Computed values

## trigonal AlB₃P₂As₂ in P3m1, trigonal, (112̄0) face, thickness t = 5.1 Å
DFT (r2SCAN) results
electron affinity: 5.3 eV

## rhombohedral SrCaNI in R3̄m, rhombohedral, (112̄0) face, thickness t = 9.6 Å
HISS results
electron affinity: 1.9 eV

## cubic BaSrAgBi in F4̄3m, cubic, (1 1 0) face, thickness t = 11.5 Å
r²SCAN+SOC results
electron affinity: 2.7 eV

## monoclinic sodium nickel dioxide in P2₁/c, monoclinic, (0 1 0) face, thickness t = 6.0 Å
r²SCAN+rVV10 results
electron affinity: 3.5 eV

## orthorhombic InGaS₃ in Cmc2₁, orthorhombic, two-dimensional (2D) nanosheet, 2 monolayers
rev-vdW-DF2 results
electron affinity: 5.1 eV

## rhombohedral GeSi₅ in R32, rhombohedral, (101̄1) face, H-terminated 11.1 Å slab
SCAN results
electron affinity: 3.4 eV

## rhombohedral PbAt₂ in R3̄m, rhombohedral, two-dimensional (2D) nanosheet, 1 layer thick
r²SCAN+rVV10 results
electron affinity: 3.7 eV

## CsRbSb2S4 in C2, (100) surface, 19.7 Å film
DFT (r2SCAN) results
electron affinity: 2.6 eV

## magnesium metagermanate ilmenite, (101̄1) face, thickness t = 16.4 Å
DFT (r2SCAN) results
electron affinity: 2.9 eV

## Cd2SSe in Pmmn, (100) surface, 7.8 Å film
DFT (r2SCAN) results
electron affinity: 4.8 eV

## tetragonal ordered NaBr₀.₂I₀.₈ in I4/mmm, tetragonal, (0 0 1) face, thickness t = 15.8 Å
DFT (r2SCAN) results
electron affinity: 1.8 eV

## monoclinic CaTl₂I₄ in C2/m, monoclinic, (1 0 0) face, thickness t = 6.5 Å
hybrid DFT (HSE06) results
electron affinity: 2.9 eV

## monoclinic BiAlTe₃ in P2₁/m, monoclinic, (0 1 0) face, thickness t = 4.1 Å
MS0 results
electron affinity: 3.7 eV

## orthorhombic AgHS in Ama2, orthorhombic, (1 1 0) face, thickness t = 10.8 Å
DFT-PBEsol results
electron affinity: 3.8 eV

## In2Ga3AsSb4 in Imm2, (100) surface, 8.7 Å film
DFT-PBEsol results
electron affinity: 4.0 eV

## orthorhombic cadmium(II) telluride in Pbca, orthorhombic, (0 1 0) face, thickness t = 13.8 Å
hybrid DFT (HSE06) results
electron affinity: 3.7 eV
measured: CdTe (zinc blende, F-43m): electron affinity 4.28 eV (300 K)